CH3I adsorbed on Co(0001) by rev-vdW-DF2 => nearest surface Co distance from adsorbate I 2.62 Å, intramolecular C–H bond length of the adsorbed species 1.09 Å, intramolecular C–I bond length of the adsorbed species 2.23 Å
CH$_{3}$I/CoSi$_{2}$(110) with mixed Co/Si termination by rev-vdW-DF2 => nearest surface Co distance from adsorbate I 2.61 Å, intramolecular C–H bond length of the adsorbed species 1.09 Å, intramolecular C–I bond length of the adsorbed species 2.17 Å